Calculated properties

crystal, symmetry, case, functional, ΔE_LDA vs. competing-phase mixture [meV per atom]
hexagonal V5P3N, "P63/mcm, no. 193", compare: mixture, LDA against the same mixture relaxed again, 43
Sr16Ge7O28(CO4), P1, compare: mixture, LDA against the same mixture relaxed again, 16
monoclinic Ba2Co(PO4)2, "P21/c, no. 14", compare: mixture, LDA against the same mixture relaxed again, 56
L12 TiCo3, "Pm-3m, no. 221", compare: mixture, LDA against the same mixture relaxed again, -127
LiCu2Si, Fm-3m, compare: mixture, LDA against the same mixture relaxed again, -12
tetragonal Nb4CoSi, "P4/mcc, no. 124", compare: mixture, LDA against the same mixture relaxed again, 32
trigonal AlGeO3, "P-31m, no. 162", compare: mixture, LDA against the same mixture relaxed again, 26
orthorhombic Ag3AuGa, "Pnma, no. 62", compare: mixture, LDA against the same mixture relaxed again, 27
V4SiC2, Cmcm, compare: mixture, LDA against the same mixture relaxed again, 53
hexagonal Ca3Ag5, "P-62m, no. 189", compare: mixture, LDA against the same mixture relaxed again, 21
orthorhombic MoRhP, "Pnma, no. 62", compare: mixture, LDA against the same mixture relaxed again, -22
orthorhombic CaIrCu, "Imma, no. 74", compare: mixture, LDA against the same mixture relaxed again, 2
Hf4NbN5, I4/m, compare: mixture, LDA against the same mixture relaxed again, 26
orthorhombic Ti6NbRh5, "Immm, no. 71", compare: mixture, LDA against the same mixture relaxed again, -36
cubic Ca6ZrS8, "Fm-3m, no. 225", compare: mixture, LDA against the same mixture relaxed again, -4
rhombohedral Sc3Zr5N8, "R-3m, no. 166", compare: mixture, LDA against the same mixture relaxed again, 3
orthorhombic CuAsSe, "Pnma, no. 62", compare: mixture, LDA against the same mixture relaxed again, -34
monoclinic HfTe3, "P21/m, no. 11", compare: mixture, LDA against the same mixture relaxed again, -20
monoclinic HfZr5C4, "C2/m, no. 12", compare: mixture, LDA against the same mixture relaxed again, 60
monoclinic Rh2SnAs, "P21/c, no. 14", compare: mixture, LDA against the same mixture relaxed again, -80
eta-Hf3N2, R-3m, compare: mixture, LDA against the same mixture relaxed again, 0.0
tetragonal Ni8Si, "I4/mmm, no. 139", compare: mixture, LDA against the same mixture relaxed again, 15
Cu2ScO4, C2/c, compare: mixture, LDA against the same mixture relaxed again, -21
low-pressure Mg3BN3, -, compare: mixture, LDA against the same mixture relaxed again, 73
cubic Ti3Co20B6, "Fm-3m, no. 225", compare: mixture, LDA against the same mixture relaxed again, -70